DFT results

rutile TiO₂ (uniaxial [001] strain of -1%) was studied in HSEsol, where its computed band gap E_g equals 3.30 eV. In experiments on unstrained TiO2 (rutile, P42/mnm), the band gap is 3.0 eV (direct).
Within PBE+U, orthorhombic Sn₄Zn₄Y₂Gd (space group No. 71) is found to have a unit-cell parameter a of 4.489 Å, a lattice parameter b of 7.202 Å and a c of 15.65 Å.